r2SCAN predicts that the barium yttrium aluminum oxide BaYAlO$_4$ (Imma) has a mean electron mass of 0.56 electron masses.